With vdW-DF-cx, we obtain for monoclinic YInCl6 in C2/c an E_form of -1.97 eV atom⁻¹.
With HSE06 hybrid DFT, we obtain for tetragonal Ga7AsSb6 in I-4m2 an average volume per atom of 28.0 Å³/atom.
Calculations on tetragonal MoAg4 in I4/m with vdW-DF2 yield an E_form of 0.47 eV atom⁻¹.
Calculations on Fe6SnSi in P4/mmm (+2.4% uniaxial strain along [110]) with DFT (PBEsol) yield a calculated band gap of 0.00 eV.
Calculations on tetragonal Fe2Pt5Zn in I4/mmm (spins ferromagnetic) with HSE12 yield an electronic density of states near the Fermi level (within about 0.4 eV) of 0.285 states/eV per atom, a spin polarisation in the vicinity of the Fermi level of -15.02 % and a largest single-site spin moment (m_max) of 3.756 μB.
With PET-OMAD-S (machine-learned potential), we obtain for orthorhombic GaAl6P2As5 in Imm2 an E_form of -0.44 eV atom⁻¹.
With r2SCAN meta-GGA, we obtain for rhombohedral Al3SbO7 in R3m (on the lattice of Al3PO7) a harmonic mean of the directional hole effective masses of 1.995 m₀, a G_VRH of 52.52 GPa, a Young's modulus E in the Hill approximation of 144.9 GPa, a second-order elastic constant C11 of 293.2 GPa and a second-order elastic constant C12 of 224.5 GPa.
Calculations on Rb2TeCl4Br2 in I4/mmm with OFR2 yield a harmonic mean of the directional hole effective masses of 1.276 m₀.
With LAK, we obtain for trigonal HfZrGeSe6 in P3m1 an electronic density of states near the Fermi level (within about 0.2 eV) of 0.352 states/eV per atom.
Calculations on C6Al2Cl10N2Te4 in P-1 with vdW-DF3-opt2 (remark: doubtful: it includes the strain energy of another functional's geometry) yield an E_form of -0.51 eV atom⁻¹.
Calculations on InMnVF6 in P-31c with r2SCAN meta-GGA yield a ρ of 3.746 g/cc, a mean NN distance of 2.059 Å, a unit-cell parameter a of 5.503 Å and a lattice parameter c of 11.31 Å.
Calculations on orthorhombic CsMg3ZnPAs2 in Pmm2 (-1.5% biaxial strain in the (010) plane) with GW (G₀W₀@r²SCAN) yield a calculated band gap of 1.82 eV.
With HSE12s, we obtain for cubic selenium (Se) in Pm-3m (at 1.5 GPa) an electronic density of states near the Fermi level (within about 0.2 eV) of 0.399 states/eV per atom and an average v_F of 19.00 10⁵ m/s.
Calculations on orthorhombic Au2Cu3NiIn2 in Amm2 with DFT (PBEsol) yield an electronic density of states near the Fermi level (within about 0.2 eV) of 0.367 states/eV per atom.
With PET-OMat-S (machine-learned potential), we obtain for YRhC in P42/mmc a second-order elastic constant C44 of 38.04 GPa, a polycrystalline Poisson's ratio ν (Hill average) of 0.321, a longitudinal wave velocity of the polycrystalline aggregate of 5.515 km/s, a transverse acoustic velocity v_T in polycrystalline form of 2.831 km/s and a θ_D from elastic constants of 370.1 K.
With r2SCAN meta-GGA, we obtain for monoclinic strontium iron niobate (Sr2FeNbO6) in C2/m (+1.2% uniaxial strain along [010]) (remark: not the ground state) a magnetization M of 0.50 μ_B/atom.